compound, symmetry, system, method, PM-phase electronic gap within DMFT [eV], largest screened local moment along one axis from paramagnetic DMFT [μB], largest instantaneous local magnetic moment along one axis from DMFT [μB]
O3-type sodium chromium disulfide, -, "double counting: following, kelvin: 600", "PBEsol+DMFT at 600 K, paramagnetic", 1.6, 3.1, 3.32
spinel Mn₂CrO₄, Fd-3m, "double counting: following, kelvin: 600", "PBEsol+DMFT at 600 K, paramagnetic", 1.7, 4.8, 4.81